TaOSCl7 (Pnma) by r²SCAN+rVV10 -> Ta 5d electron count per atom (filled states) 2.8, occupied Ta 5d band center relative to the valence band maximum -2.92 eV, O 2p electron count per atom (filled states) 4.7, occupied O 2p band center relative to the valence band maximum -4.30 eV, S 3p electron count per atom (filled states) 2.4, occupied S 3p band center relative to the valence band maximum -5.48 eV
Nb4TaC4 (I4/m, tetragonal) by r2SCAN -> Ta 5d electron count per atom (filled states) 3.8, centre of gravity of the occupied Ta 5d states with respect to the Fermi energy -3.24 eV, Nb 4d electron count per atom (filled states) 4.0, centre of gravity of the occupied Nb 4d states with respect to the Fermi energy -4.01 eV, C 2p electron count per atom (filled states) 3.2, centre of gravity of the occupied C 2p states with respect to the Fermi energy -4.64 eV